Computed values

MACE-MPA-0 (machine-learned potential) gives Ti₈Pb₃SiN₄ (R-3m) a C44 of 50.81 GPa, a maximum zone-centre vibrational frequency of the computational cell of 509.9 cm-1, a mixing energy relative to Ti₂PbN and Ti₂SiN in the R-3m structure of 32.45 meV atom⁻¹, a VRH Poisson's ratio of 0.291, a longitudinal wave velocity of the polycrystalline aggregate of 5.405 km s⁻¹ and a polycrystalline shear wave velocity of 2.935 km s⁻¹.

MACE-MPA-0 (machine-learned potential) gives CdHgZn6Se8 (P-42m) a C44 of 30.40 GPa and a VRH Poisson's ratio of 0.323.

PET-OMAD-S (machine-learned potential) predicts that Hf₂Sn (I4/mcm) has a C44 of 70.94 GPa, a VRH Poisson's ratio of 0.285, a longitudinal wave velocity of the polycrystalline aggregate of 3.986 km s⁻¹, a polycrystalline shear wave velocity of 2.185 km s⁻¹ and a Debye temperature ΘD from the average sound velocity of 260.2 K.

MACE-MPA-0 (machine-learned potential) gives CoNiCu₃ (R3m) a C44 of 56.38 GPa, a VRH Poisson's ratio of 0.307, a longitudinal wave velocity of the polycrystalline aggregate of 5.283 km s⁻¹, a polycrystalline shear wave velocity of 2.788 km s⁻¹ and a Debye temperature ΘD from the average sound velocity of 411.6 K.

MACE-MPA-0 (machine-learned potential) predicts that Ba₃Sc₂ZrO₉ (P-3m1) has a C44 of 64.17 GPa and a VRH Poisson's ratio of 0.306.

EAM (force field) gives Au₄Ag₃Al (P4/mmm) (remark: doubtful: it relaxed to a cell whose proportions differ from the given one's by over 8%) a C44 of 44.84 GPa, a VRH Poisson's ratio of 0.386, a longitudinal wave velocity of the polycrystalline aggregate of 3.509 km s⁻¹, a polycrystalline shear wave velocity of 1.512 km s⁻¹ and a Debye temperature ΘD from the average sound velocity of 198.7 K.

PET-OMat-S+D3(BJ) (machine-learned potential) gives ordered AlP₀.₄Sb₀.₆ (R3m) a C44 of 26.89 GPa, a VRH Poisson's ratio of 0.288, a calculated Vickers hardness (empirical relation) of 4.629 GPa, a longitudinal wave velocity of the polycrystalline aggregate of 5.283 km s⁻¹, a polycrystalline shear wave velocity of 2.884 km s⁻¹ and a Debye temperature ΘD from the average sound velocity of 326.1 K.

GGA-PBEsol gives SmRh (Pm-3m) a C44 of 20.50 GPa, a highest spin magnetic moment among all atomic sites of 5.434 μ_B, a VRH Poisson's ratio of 0.429, a longitudinal wave velocity of the polycrystalline aggregate of 3.307 km s⁻¹, a polycrystalline shear wave velocity of 1.163 km s⁻¹ and a Debye temperature ΘD from the average sound velocity of 145.1 K.

SevenNet-0 (machine-learned potential) gives ordered LiBa₀.₅Sr₀.₅P (C2/m) a C44 of 19.98 GPa, a VRH Poisson's ratio of 0.298, a longitudinal wave velocity of the polycrystalline aggregate of 4.676 km s⁻¹, a polycrystalline shear wave velocity of 2.507 km s⁻¹ and a Debye temperature ΘD from the average sound velocity of 289.2 K.

PET-OMat-S (machine-learned potential) gives CuIn₅ (I4/mcm) a C44 of 7.38 GPa, a VRH Poisson's ratio of 0.393, a longitudinal wave velocity of the polycrystalline aggregate of 2.638 km s⁻¹, a polycrystalline shear wave velocity of 1.108 km s⁻¹ and a Debye temperature ΘD from the average sound velocity of 128.3 K.

CAM-B3LYP gives Li₂MgCoF₆ (R3) a C44 of 40.55 GPa, a highest spin magnetic moment among all atomic sites of 2.726 μ_B, a VRH Poisson's ratio of 0.282, a longitudinal wave velocity of the polycrystalline aggregate of 6.312 km s⁻¹, a polycrystalline shear wave velocity of 3.479 km s⁻¹ and a Debye temperature ΘD from the average sound velocity of 534.3 K.

PET-OMAD-S (machine-learned potential) predicts that Pd₂AuTe₆ (P-31m) has a C44 of 42.41 GPa, a VRH Poisson's ratio of 0.320, a longitudinal wave velocity of the polycrystalline aggregate of 3.559 km s⁻¹, a polycrystalline shear wave velocity of 1.830 km s⁻¹ and a Debye temperature ΘD from the average sound velocity of 210.7 K.

GGA-PBEsol predicts that MgPtAgGa (F-43m) has a C44 of 62.76 GPa and a VRH Poisson's ratio of 0.387.

SevenNet-l3i5 (machine-learned potential) gives CoCu2 (I4/mmm) a C44 of 88.52 GPa and a VRH Poisson's ratio of 0.372.

CHGNet 0.3.0 (machine-learned potential) gives Pd₄CoCu₃O₈ (R-3m) a C44 of 15.54 GPa, a maximum zone-centre vibrational frequency of the computational cell of 538.6 cm-1, a mixing energy relative to PdCoO₂ and PdCuO₂ in the R-3m structure of -8.217 meV atom⁻¹, a VRH Poisson's ratio of 0.417, a longitudinal wave velocity of the polycrystalline aggregate of 4.943 km s⁻¹ and a polycrystalline shear wave velocity of 1.865 km s⁻¹.

PET-OMAD-S (machine-learned potential) gives Ca₅Au₄In (P4/mmm) a C44 of 30.60 GPa, a VRH Poisson's ratio of 0.292, a longitudinal wave velocity of the polycrystalline aggregate of 3.244 km s⁻¹, a polycrystalline shear wave velocity of 1.757 km s⁻¹ and a Debye temperature ΘD from the average sound velocity of 203.4 K.

r²SCAN gives Ir₂CoAl (P3m1) (remark: doubtful) a C44 of 104.2 GPa, a VRH Poisson's ratio of 0.262, a longitudinal wave velocity of the polycrystalline aggregate of 5.450 km s⁻¹, a polycrystalline shear wave velocity of 3.094 km s⁻¹ and a Debye temperature ΘD from the average sound velocity of 430.4 K.

PET-OMat-S (machine-learned potential) predicts that Fe₄Co₃ (I4/mmm) has a C44 of 120.5 GPa, a VRH Poisson's ratio of 0.294, a longitudinal wave velocity of the polycrystalline aggregate of 5.934 km s⁻¹, a polycrystalline shear wave velocity of 3.207 km s⁻¹ and a Debye temperature ΘD from the average sound velocity of 472.1 K.

SevenNet-l3i5+D3(BJ) (machine-learned potential) predicts that YCuS₂ (P3m1) has a C44 of 13.17 GPa, a VRH Poisson's ratio of 0.371, a longitudinal wave velocity of the polycrystalline aggregate of 5.050 km s⁻¹, a polycrystalline shear wave velocity of 2.285 km s⁻¹ and a Debye temperature ΘD from the average sound velocity of 284.3 K.

EAM (force field) predicts that TiCu₈ (I4/mmm) has a C44 of 54.48 GPa, a VRH Poisson's ratio of 0.352, a longitudinal wave velocity of the polycrystalline aggregate of 3.843 km s⁻¹, a polycrystalline shear wave velocity of 1.837 km s⁻¹ and a Debye temperature ΘD from the average sound velocity of 265.5 K.

GAM gives Rb₃K₂CuAs₂ (R-3m) a C44 of 4.07 GPa, a maximum zone-centre vibrational frequency of the computational cell of 207.1 cm-1, a VRH Poisson's ratio of 0.299, a longitudinal wave velocity of the polycrystalline aggregate of 2.652 km s⁻¹, a polycrystalline shear wave velocity of 1.419 km s⁻¹ and a Debye temperature ΘD from the average sound velocity of 142.7 K.

PET-OMat-S (machine-learned potential) predicts that CaLa₂As₂ (P4/mbm) has a C44 of 33.22 GPa, a VRH Poisson's ratio of 0.233, a longitudinal wave velocity of the polycrystalline aggregate of 4.207 km s⁻¹, a polycrystalline shear wave velocity of 2.483 km s⁻¹ and a Debye temperature ΘD from the average sound velocity of 269.9 K.

MACE-MPA-0 (machine-learned potential) gives Hf₄AlP (I422) a C44 of 84.72 GPa, a VRH Poisson's ratio of 0.287, a longitudinal wave velocity of the polycrystalline aggregate of 4.672 km s⁻¹, a polycrystalline shear wave velocity of 2.554 km s⁻¹ and a Debye temperature ΘD from the average sound velocity of 318.0 K.

GGA-PBEsol predicts that Ti₂MoAu (Fm-3m) has a C44 of 71.61 GPa, a VRH Poisson's ratio of 0.344, a longitudinal wave velocity of the polycrystalline aggregate of 5.117 km s⁻¹, a polycrystalline shear wave velocity of 2.496 km s⁻¹ and a Debye temperature ΘD from the average sound velocity of 333.8 K.

PET-MAD-S 1.6 (machine-learned potential) gives Mo₃InS₃ (P6₃/m) a C44 of 8.85 GPa, a VRH Poisson's ratio of 0.335, a longitudinal wave velocity of the polycrystalline aggregate of 3.315 km s⁻¹, a polycrystalline shear wave velocity of 1.650 km s⁻¹ and a Debye temperature ΘD from the average sound velocity of 198.3 K.

PET-MAD-S 1.6 (machine-learned potential) predicts that ordered Hf₀.₃₇₅Zr₀.₆₂₅N (P3m1) has a C44 of 146.3 GPa and a VRH Poisson's ratio of 0.202.

SevenNet-l3i5 (machine-learned potential) gives CaCo2BP (I4mm) a C44 of 28.01 GPa, a VRH Poisson's ratio of 0.285, a longitudinal wave velocity of the polycrystalline aggregate of 5.351 km s⁻¹, a polycrystalline shear wave velocity of 2.933 km s⁻¹ and a Debye temperature ΘD from the average sound velocity of 407.7 K.

PET-MAD-S 1.6 (machine-learned potential) gives In₂Se₅ (I4/m) a C44 of 9.86 GPa, a VRH Poisson's ratio of 0.208, a longitudinal wave velocity of the polycrystalline aggregate of 2.787 km s⁻¹, a polycrystalline shear wave velocity of 1.692 km s⁻¹ and a Debye temperature ΘD from the average sound velocity of 182.7 K.

PET-OMAD-S (machine-learned potential) predicts that Cu2HgSiS4 (I-42m) has a C44 of 36.55 GPa, a maximum zone-centre vibrational frequency of the computational cell of 502.5 cm-1, a VRH Poisson's ratio of 0.347, a longitudinal wave velocity of the polycrystalline aggregate of 4.689 km s⁻¹, a polycrystalline shear wave velocity of 2.271 km s⁻¹ and a Debye temperature ΘD from the average sound velocity of 286.1 K.

EAM (force field) gives Ag₅Cu (P-3m1) a C44 of 28.22 GPa, a VRH Poisson's ratio of 0.363, a longitudinal wave velocity of the polycrystalline aggregate of 3.885 km s⁻¹, a polycrystalline shear wave velocity of 1.802 km s⁻¹ and a Debye temperature ΘD from the average sound velocity of 237.8 K.

PET-OMat-S (machine-learned potential) predicts that CaAg₂Se₂ (P-3m1) has a C44 of 20.84 GPa, a VRH Poisson's ratio of 0.325, a longitudinal wave velocity of the polycrystalline aggregate of 3.673 km s⁻¹, a polycrystalline shear wave velocity of 1.872 km s⁻¹ and a Debye temperature ΘD from the average sound velocity of 217.8 K.

GGA-PBEsol gives KBaHgSb (F-43m) a C44 of 19.05 GPa, a VRH Poisson's ratio of 0.242, a longitudinal wave velocity of the polycrystalline aggregate of 2.800 km s⁻¹, a polycrystalline shear wave velocity of 1.633 km s⁻¹ and a Debye temperature ΘD from the average sound velocity of 166.3 K.